GeZnSn2O6 (space group R3)
functional: vdW-DF-C09
hole effective mass (harmonic mean over directions): 1.742 m₀

B1 cesium fluoride
functional: r²SCAN
density: 4.603 g/cc
mean nearest-neighbor separation: 3.015 angstrom
unit-cell parameter a: 6.029 angstrom
average nearest-neighbor distance at the 6-coordinate F site: 3.015 angstrom
observed: density 4.627 g/cm³ (NaCl structure), a = 6.014 Å (NaCl structure, 298 K)

CSn3O8 (space group R3m)
functional: PBEsol
density: 3.038 g/cc
mean nearest-neighbor separation: 1.676 angstrom
unit-cell parameter a: 5.753 angstrom
lattice parameter c: 28.39 angstrom
average nearest-neighbor distance at the 4-coordinate Sn site: 1.921 angstrom

Ta4Co7Cu (space group C2/m), ε_biax = -0.5% in the (100) plane
functional: AM05
DOS within ~0.4 eV of E_F: 1.334 states/eV per atom
strain energy: 1.030 meV per atom
average in-plane stress (σ_xx + σ_yy)/2 (tensile > 0): -2.831 GPa

GeSi3 (space group P3m1), at p = 0.5 GPa
functional: GFN1-xTB (tight binding)
average volume per atom: 22.4 Å3/atom

titanium orthosilicate (TiSiO4) (space group F-43m)
functional: MACE-MPA-0 (machine-learned potential)
VRH shear modulus G: 26.73 GPa
modulus of elasticity (Hill average): 73.93 GPa
elastic stiffness constant C11: 127.2 GPa
elastic stiffness constant C12: 94.16 GPa
elastic stiffness constant C44: 36.92 GPa
Poisson's ratio ν_H in the Hill approximation: 0.383

InGaTe2 (space group I4/mcm), ε_biax = +3.6% in the (001) plane
functional: r²SCAN
average volume per atom: 32.7 Å3/atom

TaNb5CN5 (space group P3m1)
functional: LDA
calculated band gap: 0.00 eV